First-principles data

compound; symmetry; system; theory; remark; average electron effective mass [m₀]
Ga2Se2Te; I41md; -; DFT (r2SCAN); -; 0.40
MgSiAsP; C2; C2 order; MGGAC; -; 0.36
ordered ZnS0.6Se0.4; R3m; -2.25% uniaxial strain along [0001], other dimensions held; vdW-DF2; -; 0.12
Cs2HfBr5I; I4mm; -; DFT (LDA); doubtful; 1.24
Al7As3P4; R3m; -; DFT (r2SCAN); -; 0.33
FrCsAu6Se4; C2/m; -; DFT (r2SCAN); doubtful; 0.35
C5H5ClIAs; P21/m; -; DFT (LDA); -; 1.68
RbKSrCr2O8; R3m; +1.5% biaxial strain in the (0001) plane; DFT (PBEsol); -; 2.74
InSc2Al4N7; R3m; -1% biaxial strain in the (0001) plane; DFT (PBEsol); -; 0.40
Ag3AsSe3; R3c; +0.75% biaxial strain in the (0001) plane; mBJ; -; 0.47
layered perovskite K2SrTa2O7; -; -; DFT (r2SCAN); -; 0.46
ordered CuZn0.5Cd0.5GaS3; P1; +2.4% biaxial strain in the (001) plane, other dimensions held; r²SCAN+D3(BJ); -; 0.15
C6H4BBrO2; C2/c; -0.75% biaxial strain in the (001) plane; r²SCAN+D3(BJ); -; 1.55
CO2; Pbcn; -2.25% biaxial strain in the (100) plane; rVV10; -; 0.71
BaIn2O4; I4/mmm; -; DFT (LDA); -; 0.27
Hg3HfSe2Br6; P21/c; -; DFT (PBEsol); doubtful; 0.40